compound  space group  theory  remark  formation enthalpy [eV per atom]
trigonal Ta<sub>3</sub>Nb<sub>5</sub>C<sub>6</sub>Si<sub>2</sub>  P3m1  HSE06  doubtful: it includes the strain energy of another functional's geometry  -0.68